{"formula": "Sn-substituted Pca2₁ Hf0.5Zr0.5O2, 6.25% of cation sites", "case": "coherently strained (111) film, -2% biaxial, disorder represented by one Hf15Zr15Sn2O64 quasirandom cell, single ferroelectric domain, 1-axis long, 3-axis parallel to the fluorite-referenced polarization", "xc": "DFT (PBEsol)", "remark": "not checked against measurements", "second-order elastic constant C11 [GPa]": 412, "second-order elastic constant C22 [GPa]": 397, "second-order elastic constant C33 [GPa]": 374, "second-order elastic constant C23 [GPa]": 135, "second-order elastic constant C13 [GPa]": 130, "second-order elastic constant C12 [GPa]": 173}
{"formula": "polar orthorhombic (Pca21) HfO2 with Ca on 3.12% of the cation sites, compensating vacancies on 1.56% of the O sites and uncompensated vacancies on 1.56% of the O sites", "case": "stress-free, one quasi-random Hf31CaO62 cell, single domain, axis 1 the long one and 3 along the polarization as counted from fluorite", "xc": "hybrid DFT (HSE06)", "remark": "not checked against measurements", "second-order elastic constant C11 [GPa]": 362, "second-order elastic constant C22 [GPa]": 398, "second-order elastic constant C33 [GPa]": 395, "second-order elastic constant C23 [GPa]": 129, "second-order elastic constant C13 [GPa]": 107, "second-order elastic constant C12 [GPa]": 141}
{"formula": "Sn-substituted Pca2₁ ZrO2, 6.25% of cation sites", "case": "coherently strained (111) film, +2% biaxial, disorder represented by one Zr30Sn2O64 quasirandom cell, single ferroelectric domain, 1-axis long, 3-axis parallel to the fluorite-referenced polarization", "xc": "DFT (r2SCAN)", "remark": "not checked against measurements", "second-order elastic constant C11 [GPa]": 211, "second-order elastic constant C22 [GPa]": 353, "second-order elastic constant C33 [GPa]": 356, "second-order elastic constant C23 [GPa]": 106, "second-order elastic constant C13 [GPa]": 43, "second-order elastic constant C12 [GPa]": 70}
{"formula": "Pca2₁ ZrO2 with Ge on 6.25% and Ce on 6.25% of the cation sites", "case": "fully relaxed, one Zr28Ge2Ce2O64 special quasirandom structure (SQS), single-domain, x_1 along the long axis and x_3 along P, with P referenced to fluorite", "xc": "DFT (PBEsol)", "remark": "not checked against measurements", "second-order elastic constant C11 [GPa]": 286, "second-order elastic constant C22 [GPa]": 351, "second-order elastic constant C33 [GPa]": 361, "second-order elastic constant C23 [GPa]": 129, "second-order elastic constant C13 [GPa]": 107, "second-order elastic constant C12 [GPa]": 117}
{"formula": "polar orthorhombic (Pca21) HfO2 with Al on 12.5% of the cation sites and W on 6.25% of the cation sites", "case": "stress-free, one quasi-random Hf26Al4W2O64 cell, single domain, axis 1 the long one and 3 along the polarization as counted from fluorite", "xc": "DFT (LDA)", "remark": "not checked against measurements", "second-order elastic constant C11 [GPa]": 317, "second-order elastic constant C22 [GPa]": 378, "second-order elastic constant C33 [GPa]": 373, "second-order elastic constant C23 [GPa]": 121, "second-order elastic constant C13 [GPa]": 85, "second-order elastic constant C12 [GPa]": 115}
{"formula": "S-for-anion substituted Pca21 HfO2, 3.12% of the anion sites", "case": "stress-free Hf32O62S2 cell, monodomain, 1 = long axis, 3 = polarization direction with fluorite as the nonpolar reference", "xc": "DFT (r2SCAN)", "remark": "not checked against measurements", "second-order elastic constant C11 [GPa]": 382, "second-order elastic constant C22 [GPa]": 383, "second-order elastic constant C33 [GPa]": 370, "second-order elastic constant C23 [GPa]": 128, "second-order elastic constant C13 [GPa]": 107, "second-order elastic constant C12 [GPa]": 153}
{"formula": "Y,Ge-codoped polar orthorhombic (Pca2_1) HfO2 with Y on 12.5% and Ge on 6.25% of the cation sites and compensating vacancies on 3.12% of the O sites", "case": "fully relaxed, one Hf26Y4Ge2O62 special quasirandom structure (SQS), single-domain, x_1 along the long axis and x_3 along P, with P referenced to fluorite", "xc": "r2SCAN+rVV10", "remark": "not checked against measurements", "second-order elastic constant C11 [GPa]": 342, "second-order elastic constant C22 [GPa]": 377, "second-order elastic constant C33 [GPa]": 366, "second-order elastic constant C23 [GPa]": 121, "second-order elastic constant C13 [GPa]": 103, "second-order elastic constant C12 [GPa]": 130}
{"formula": "Pca2₁ Hf0.5Zr0.5O2 with La on 9.38% and V on 9.38% of the cation sites", "case": "fully relaxed, one Hf13Zr13La3V3O64 special quasirandom structure (SQS), single-domain, x_1 along the long axis and x_3 along P, with P referenced to fluorite", "xc": "DFT (PBEsol)", "remark": "not checked against measurements; the polar phase is strongly distorted", "second-order elastic constant C11 [GPa]": 188, "second-order elastic constant C22 [GPa]": 295, "second-order elastic constant C33 [GPa]": 308, "second-order elastic constant C23 [GPa]": 113, "second-order elastic constant C13 [GPa]": 61, "second-order elastic constant C12 [GPa]": 76}
{"formula": "polar orthorhombic Pca2_1 phase of ZrO2 with 12.5% of its cations replaced by Al clustered on neighbouring sites and 3.12% of its O sites vacant for charge compensation", "case": "stress-free Zr28Al4O62 cell, monodomain, 1 = long axis, 3 = polarization direction with fluorite as the nonpolar reference", "xc": "DFT (PBEsol)", "remark": "not checked against measurements", "second-order elastic constant C11 [GPa]": 270, "second-order elastic constant C22 [GPa]": 332, "second-order elastic constant C33 [GPa]": 339, "second-order elastic constant C23 [GPa]": 98, "second-order elastic constant C13 [GPa]": 72, "second-order elastic constant C12 [GPa]": 101}